According to HSE06 hybrid DFT, Ti on Hf's site next to Zr on Hf's site in HfO2 (Pca21) (charge +1, spin 1/2, about C1 symmetry, nucleus: O with 1 Ti at 1.88 Å, 1 Hf at 2.22 Å and 1 Zr at 2.51 Å, 2.3 Å from the atom with the most spin) (remark: a lower, rearranged state exists; the electron may be partly the host's own) has a smallest-magnitude principal value of the ¹⁷O hyperfine tensor of 10.8 MHz, an oxygen-17 hyperfine interaction tensor eigenvalue with the middle absolute value of 12.0 MHz, a largest-magnitude principal value of the ¹⁷O hyperfine tensor of -150 MHz and a core-polarization contribution to the ¹⁷O isotropic hyperfine coupling constant of 47.4 MHz.